## K4CdP2 (R-3m)
DFT-r2SCAN results
formation energy: -0.47 eV atom⁻¹

## MoCoAs (Pnma), (210) slab
DFT-r2SCAN results
specific surface energy: 1.56 J/m2

## WRu$_{5}$Si$_{4}$ (R$\bar{3}$m), (0001) slab
DFT-r2SCAN results
specific surface energy: 1.46 J/m2

## SrHg$_{5}$ (P6/mmm)
DFT-r2SCAN results
magnetic moment per atom: 0.00 Bohr magnetons per atom

## NaInSn2 (P212121)
DFT-r2SCAN results
modulus of rigidity: 20 GPa
Young's modulus: 51 GPa

## Bi2Sn2Te5 (P-3m1)
the RPA on parting layers (on PBEsol's orbitals, with r2SCAN+rVV10's spacing and relaxation) results
RPA exfoliation energy: 16.3 meV Å⁻²

## rock-salt CaO (Fm-3m)
diffusion Monte Carlo on cohesion (with LDA's fixed nodes, against r2SCAN) results
DMC correction to the cohesive energy: -0.17 eV atom⁻¹

## Li2BiSe3 (P-1)
DFT-r2SCAN results
magnetic moment per atom: 0.00 Bohr magnetons per atom

## Cu$_{4}$ZrSe$_{4}$ (P2/m)
DFT-r2SCAN results
remark: the crystal is unstable
reaction energy ΔE$_{rxn}$ for decomposition releasing Se(s): -0.02 eV per Se atom

## CaNi$_{2}$Ge$_{2}$ (I4/mmm), (103) slab, non-spin-polarized
DFT-r2SCAN results
work function: 3.95 eV

## Ta2VO6 (P42/mnm)
DFT-r2SCAN results
incompressibility: 209 GPa

## Y$_{2}$NpS$_{3}$ (I4/mmm)
DFT-r2SCAN results
max. atomic moment: 3.59 μB
magnetization: 0.00 T
magnitude of the spin polarisation P at the Fermi energy: 0.00 %
energy gain of the FM state over the most stable alternative spin configuration: -97 meV per magnetic atom

## TiV$_{5}$ (C2/m), (110) slab
DFT-r2SCAN results
work function: 3.97 eV

## Ca$_{2}$ZnO$_{3}$ (Cmc2$_{1}$)
DFT-r2SCAN results
volume per atom: 14.7 Å3/atom

## tetragonal spinel copper manganite
DFT-r2SCAN results
mass density: 5.50 g/cm³
energy relative to competing phases: 28 meV per atom
atomisation energy per atom: 4.81 eV atom⁻¹
DOS at E$_{F}$: 0.47 per eV per atom
expt.: CuMn2O4 (Fd-3m): density = 5270 kg/m³

## stannite CZGS
DFT-HSE06 results
theoretical band gap: 1.64 eV
expt.: band gap = 2.25 eV (stannite, 300 K, direct)

## Y$_{5}$Ir$_{3}$ (P6$_{3}$/mcm)
DFT-r2SCAN results
volume per atom: 23.4 Å3/atom

## Zn$_{4}$BeS$_{5}$ (I$\bar{4}$)
G₀W₀@r2SCAN, before the exciton results
theoretical G0W0 band gap without excitonic effects: 4.23 eV

## ZrFe$_{4}$Si$_{2}$ (Pnnm)
DFT-r2SCAN results
modulus of rigidity: 76 GPa
Young's modulus: 194 GPa

## fluoborite (Mg$_{3}$(BO$_{3}$)F$_{3}$)
diffusion Monte Carlo on cohesion (with LDA's fixed nodes, against r2SCAN) results
DMC correction to the cohesive energy: -0.04 eV atom⁻¹

## BiMg2FeO6 (R3)
DFT-r2SCAN results
max. atomic moment: 3.86 μB
magnetization: 0.00 T
energy gain of the FM state over the most stable alternative spin configuration: -2 meV per magnetic atom

## FeCo5Ga2 (I4/mmm)
PBEsol+DMFT at 600 K with a fixed double counting, paramagnetic results
paramagnetic DMFT band gap: 0.0 eV
maximum instantaneous local moment along a single axis (DMFT): 2.75 μB
maximum persistent local magnetic moment along one axis in the paramagnetic state (DMFT): 2.52 μB

## Mg$_{15}$Si (P$\bar{6}$m2), (10$\bar{1}$1) slab
DFT-r2SCAN results
specific surface energy: 0.68 J/m2

## Sc$_{2}$Pt (Pnma), compare: elements
BEEF-vdW results
BEEF-vdW formation energy: -0.939 eV atom⁻¹
σ(ΔE$_{f}$) over the BEEF-vdW ensemble: 0.155 eV atom⁻¹